formula & system & theory & remark & result \\
\hline
heavily Pb-doped Si$_3$Ge (P-4m2) with 1.04% substitution on the Si sublattice (3.8×10²⁰ cm⁻³) & ordered alloy, periodic neutral dopants, site beside 2 Si and 2 Ge, undoped r2SCAN lattice, site symmetry mm2, no SOC & r2SCAN & not checked against measurements; another form is close in energy, and other methods may prefer it & M$_{rms}$·V$_{cell}$ for dopant scattering of electrons (q = 0.57 Å⁻¹, states 0.21 eV from E$_c$) 38 eV Å³ \\
InGaZnO4 (R3m) with Mn on 11.1% of the In sites (1.4×10²¹ cm⁻³) & crystal with Ga and Zn in separate layers, periodic array of neutral dopants, at the undoped r2SCAN lattice, no spin-orbit coupling & TASK on r2SCAN geometries & not checked against measurements & M$_{rms}$·V$_{cell}$ for dopant scattering of electrons (q = 0.73 Å⁻¹, states 1.51 eV from E$_c$) 32 eV Å³ \\